PW91 run on anduoite (ruthenium diarsenide), biaxially strained by +2.4% in the (001) plane finished: elastic strain energy = 22.17 meV atom⁻¹, ⟨σ∥⟩ (tension positive) = 8.258 GPa
PET-OMAD-S (machine-learned potential) run on indium bismuthide (space group P4/nmm), biaxially strained by +1% in the (001) plane finished: elastic strain energy = 0.952 meV atom⁻¹, ⟨σ∥⟩ (tension positive) = 0.561 GPa
DFT (PBEsol) run on ordered Sn0.1Si0.9 (space group I-4m2), +1% strain along the [001] axis, no transverse cell relaxation finished: elastic strain energy = 0.928 meV atom⁻¹, uniaxial stress (+ tensile, − compressive) = 1.405 GPa
MACE-MPA-0 (machine-learned potential) run on HfTi3Si4 (space group Pmmm), -2.25% uniaxial strain along [001], other dimensions held finished: elastic strain energy = 6.055 meV atom⁻¹, uniaxial stress (+ tensile, − compressive) = -5.842 GPa
LAK run on 4H-silicon carbide, uniaxial strain ε = -1% along [11-20] finished: elastic strain energy = 1.722 meV atom⁻¹, uniaxial stress (+ tensile, − compressive) = -5.220 GPa
PET-OMat-S (machine-learned potential) run on ScInSTe2, isolated sheet, biaxial in-plane strain ε = +2% finished: elastic strain energy = 5.882 meV atom⁻¹, mean normal membrane stress (tension positive) = 1.609 N/m
PET-OMAD-S (machine-learned potential) run on AlVC2 (space group P3m1), +1% biaxial strain in the (0001) plane finished: elastic strain energy = 2.944 meV atom⁻¹, ⟨σ∥⟩ (tension positive) = 4.524 GPa
PET-OMAD-S (machine-learned potential) run on Cs4HgCdTe2 (space group R-3m), +2% biaxial strain in the (0001) plane finished: elastic strain energy = 3.439 meV atom⁻¹, ⟨σ∥⟩ (tension positive) = 0.658 GPa
PET-OMat-S (machine-learned potential) run on corundum-type indium oxide, uniaxial strain ε = -1.5% along [0001] finished: elastic strain energy = 1.241 meV atom⁻¹, uniaxial stress (+ tensile, − compressive) = -2.049 GPa
DFT (PBEsol) run on Sc2GaAlO6 (space group P-6m2), +0.75% biaxial strain in the (10-10) plane finished: elastic strain energy = 1.020 meV atom⁻¹, ⟨σ∥⟩ (tension positive) = 2.285 GPa
Tersoff (force field) run on ordered Ge0.3Si0.7 (space group Cm), shear strain of +1.5% between the [001] and [010] directions finished: elastic strain energy = 0.705 meV atom⁻¹, shear stress σs = 0.725 GPa
PBE+D3(BJ) run on SnSb2O6 (space group R3), +1% uniaxial strain along [11-20] finished: elastic strain energy = 0.068 meV atom⁻¹, uniaxial stress (+ tensile, − compressive) = 0.172 GPa
DFT (PBEsol) run on MoHfGaAlO8 (space group Cm), (010)-plane biaxial strain: +2.4%, cell clamped out of plane finished: elastic strain energy = 15.47 meV atom⁻¹, ⟨σ∥⟩ (tension positive) = 8.171 GPa
PET-MAD-S 1.6 (machine-learned potential) run on NiPtGe2 (space group Pmc2_1), biaxially strained by +1.2% in the (001) plane finished: elastic strain energy = 1.570 meV atom⁻¹, ⟨σ∥⟩ (tension positive) = 1.341 GPa
DFT (PBE) run on VTaC2 (space group P-6), +1.2% biaxial strain in the (11-20) plane finished: elastic strain energy = 3.153 meV atom⁻¹, ⟨σ∥⟩ (tension positive) = 3.984 GPa
DFT (PBE) run on ordered AlSe0.5S0.5 (space group Pmn2_1), +1.6% strain along the [100] axis, no transverse cell relaxation finished: elastic strain energy = 1.618 meV atom⁻¹, uniaxial stress (+ tensile, − compressive) = 1.312 GPa
PET-OMat-S+D3(BJ) (machine-learned potential) run on AlSc2N3 (space group I4/mmm), biaxially strained by +1.2% in the (110) plane finished: elastic strain energy = 4.209 meV atom⁻¹, ⟨σ∥⟩ (tension positive) = 5.244 GPa
rVV10 run on PtNa2H6 (space group Fm-3m), biaxially strained by +3% in the (001) plane finished: elastic strain energy = 2.594 meV atom⁻¹, ⟨σ∥⟩ (tension positive) = 1.377 GPa
PET-OMat-S (machine-learned potential) run on germanium selenide, isolated sheet, biaxial in-plane strain ε = +3% (remark: doubtful: it relaxed to a cell whose proportions differ from the given one's by over 8%) finished: elastic strain energy = 10.52 meV atom⁻¹, mean normal membrane stress (tension positive) = 1.189 N/m
MACE-MPA-0 (machine-learned potential) run on Mo3FeN4 (space group P2/m), +3% uniaxial strain along [010], other dimensions held finished: elastic strain energy = 13.15 meV atom⁻¹, uniaxial stress (+ tensile, − compressive) = 13.84 GPa
PET-MAD-S 1.6 (machine-learned potential) run on ordered SnS0.8Se0.2 (space group Immm), biaxially strained by -1% in the (001) plane finished: elastic strain energy = 1.626 meV atom⁻¹, ⟨σ∥⟩ (tension positive) = -1.010 GPa
DFT (PBE) run on ordered Ga0.5Al0.5P (space group R3m), biaxially strained by -3% in the (0001) plane finished: elastic strain energy = 21.35 meV atom⁻¹, ⟨σ∥⟩ (tension positive) = -5.650 GPa
MACE-MPA-0 (machine-learned potential) run on BaNi2PAs (space group P4mm), -1.6% uniaxial strain along [110] finished: elastic strain energy = 1.331 meV atom⁻¹, uniaxial stress (+ tensile, − compressive) = -1.386 GPa
DFT (PBEsol) run on Mg3Zn3Al4N8 (space group C2), +1.5% uniaxial strain along [010] finished: elastic strain energy = 1.383 meV atom⁻¹, uniaxial stress (+ tensile, − compressive) = 2.651 GPa